DFT results

crystal; system; functional; remark; result
reaction Rh(EtCp)(chd)* → Rh(cyclo[CH2CHCHCHCHCH])(EtCp)* + H* on Rh(111) precovered with 1.3 (EtCp) per nm²; 1.57 nm² cell, chd: 1,3-cyclohexadiene; harmonic transition-state theory on r2SCAN+rVV10//rev-vdW-DF2; "the same calculation in rev-vdW-DF2 missed its lab check on clean surfaces' barriers; any barrier to entering the layer is left out; the slab's lower magnetic state isn't used; may be too fast, as any rise to the separated fragments isn't counted"; log10(reaction probability per collision from the gas) at 300 °C, site blocking by the layer ignored 0.0
amorphous mixed oxide of indium, gallium and zinc in the atomic proportions 5:1:3; "O atom (bonded to 2 In and 2 Zn; 3.92 Å from the defect) at interstitial H (charge -1; as H on metal; nearest metals Zn at 1.7 Å, In at 1.9 Å, Zn at 2.6 Å, In at 3.2 Å and In at 3.3 Å)"; LAK on r2SCAN geometries; "such values missed their lab check; a learned potential made the glass; usually not the lowest form at this charge; includes a lasting rearrangement of the glass"; ¹⁷O NMR quadrupolar coupling parameter C_Q -2.09 MHz
non-crystalline GeSe; reaction Ge-Ge + H2 → Ge-H + H-Ge of one molecule with one Ge-Ge bond, at one 2.52 Å bond picked as typical, with the attacked Ge bonded to 4 Ge, and the leaving Ge to 2 Se and 2 Ge at angles of 85°, 114° and 120° to the bond; transition-state theory on r2SCAN+rVV10; "not checked against measurements; a learned potential made the glass; other bonds change too; may be several orders of magnitude too high; the highest of 3 saddles; no tunnelling or back reaction"; "base-10 logarithm of the unimolecular rate constant in s⁻¹ for reaction of the pre-reactive complex at 25 °C -7.8; log10 per-bond rate (s⁻¹, equilibrated with 1 bar of gas, 25 °C) -16.9"
indium gallium oxide (amorphous, 2 In per 1 Ga); "In atom (bonded to 5 O; 3.21 Å from the defect) at interstitial H (charge -1; as a hydroxyl; nearest metals Ga at 2.4 Å, In at 2.7 Å, In at 2.8 Å, Ga at 2.8 Å and In at 3.0 Å)"; LAK on r2SCAN geometries; "such values missed their lab check, which had only other elements; a learned potential made the glass; it may ionize in a larger cell; metals trap two of the electrons, and in HSE06 such forms are almost never as stable as charge +1; the sign means little, as η is near 1"; QCC C_Q for In-115 -116 MHz